formula	space group	system	functional	result
PdIr₃GeSi	No. 51	P = 6 GPa	PBE	longest center-to-vertex distance in the Ge coordination polyhedron 2.787 angstrom; relative volume change -2.526 %
SnGeO₄	No. 65	uniaxially strained by +1.2% along [010]	PBEsol	longest center-to-vertex distance in the Ge coordination polyhedron 1.947 angstrom; mean strain normal to the load axis -0.104 %
Mg₂GeZnS₄	No. 99	[100], [001] shear strain component = +4.5%	r2SCAN	longest center-to-vertex distance in the Ge coordination polyhedron 2.787 angstrom
GeSiO₄	No. 4	uniaxially strained by +0.5% along [100]	r2SCAN	longest center-to-vertex distance in the Ge coordination polyhedron 1.738 angstrom; mean strain normal to the load axis -0.009 %
GeSi₃O₈	No. 65	-	PBE	longest center-to-vertex distance in the Ge coordination polyhedron 1.925 angstrom
Co₈SiGe₃	No. 44	P = 16 GPa	PBEsol	longest center-to-vertex distance in the Ge coordination polyhedron 2.536 angstrom; relative volume change -5.737 %
Pt₄GeSi₃	No. 31	+1.2% (010) biaxial strain	PBEsol	longest center-to-vertex distance in the Ge coordination polyhedron 2.940 angstrom; out-of-plane strain normal to (010) -1.198 %
Pt₈Ge₃Si₅	No. 6	uniaxially strained by -1% along [100]	r2SCAN	longest center-to-vertex distance in the Ge coordination polyhedron 2.940 angstrom; mean strain normal to the load axis 0.351 %
TiVGe₂	No. 47	P = 4.5 GPa	PBEsol	longest center-to-vertex distance in the Ge coordination polyhedron 2.896 angstrom; relative volume change -2.966 %
Ni₂GeSi	No. 31	-	PBEsol	longest center-to-vertex distance in the Ge coordination polyhedron 2.746 angstrom
Sn2GeSiO8	Cmmm	-1.2% uniaxial strain along [001]	PBEsol	longest center-to-vertex distance in the Ge coordination polyhedron 1.949 angstrom; mean strain normal to the load axis 0.397 %
TiNbGe₂Si₂	No. 5	+0.8% (100) biaxial strain	PBE	longest center-to-vertex distance in the Ge coordination polyhedron 3.396 angstrom; out-of-plane strain normal to (100) -0.340 %
CrGeTe₂	No. 58	-0.8% (001) biaxial strain	PBE	longest center-to-vertex distance in the Ge coordination polyhedron 2.978 angstrom; out-of-plane strain normal to (001) 0.801 %
Pt₂GeSi	No. 26	-2% (001) biaxial strain	PBEsol	longest center-to-vertex distance in the Ge coordination polyhedron 2.946 angstrom; out-of-plane strain normal to (001) 2.326 %
Ge₄SSe₃	No. 6	-0.5% (001) biaxial strain	rev-vdW-DF2	longest center-to-vertex distance in the Ge coordination polyhedron 2.600 angstrom; out-of-plane strain normal to (001) 0.136 %
WGeSi	C2/m	-1.2% biaxial strain in the (010) plane	r2SCAN	longest center-to-vertex distance in the Ge coordination polyhedron 2.734 angstrom; out-of-plane strain normal to (010) 0.643 %
Ta2SiGe	Pmmm	at 6 GPa	PBE	longest center-to-vertex distance in the Ge coordination polyhedron 2.603 angstrom; relative volume change -3.257 %
Ge₃C	No. 12	-1% (010) biaxial strain	r2SCAN	longest center-to-vertex distance in the Ge coordination polyhedron 2.119 angstrom; out-of-plane strain normal to (010) 0.434 %
GeSi₅	No. 10	P = 2 GPa	PBEsol	longest center-to-vertex distance in the Ge coordination polyhedron 2.424 angstrom; relative volume change -2.103 %
HfZrGe₄Si₂O₁₆	No. 12	-2.25% (001) biaxial strain	PBEsol	longest center-to-vertex distance in the Ge coordination polyhedron 1.917 angstrom; out-of-plane strain normal to (001) 2.424 %
GeSiN₂O	No. 8	-2.25% (100) biaxial strain	PBEsol	longest center-to-vertex distance in the Ge coordination polyhedron 1.836 angstrom; out-of-plane strain normal to (100) 0.434 %
GeSi₂N₄	No. 9	+2% (001) biaxial strain	PBEsol	longest center-to-vertex distance in the Ge coordination polyhedron 1.881 angstrom; out-of-plane strain normal to (001) -1.248 %
GeZrO4	Cmmm	+1% uniaxial strain along [010]	PBEsol	longest center-to-vertex distance in the Ge coordination polyhedron 1.965 angstrom; mean strain normal to the load axis -0.066 %
SiGe	No. 44	-	PBEsol	longest center-to-vertex distance in the Ge coordination polyhedron 2.437 angstrom
Ti₂GeO₆	No. 21	uniaxially strained by +1.2% along [100]	PBEsol	longest center-to-vertex distance in the Ge coordination polyhedron 1.743 angstrom; mean strain normal to the load axis -0.459 %
Sn₂SiGe₃	No. 44	-	PBEsol	longest center-to-vertex distance in the Ge coordination polyhedron 2.624 angstrom
Si₆Ge₃CSn₂	No. 8	-1.5% (001) biaxial strain	r2SCAN	longest center-to-vertex distance in the Ge coordination polyhedron 2.409 angstrom; out-of-plane strain normal to (001) 0.905 %
CoPt₃GeSi₃	No. 6	uniaxially strained by +1.5% along [100]	PBE	longest center-to-vertex distance in the Ge coordination polyhedron 2.667 angstrom; mean strain normal to the load axis -0.527 %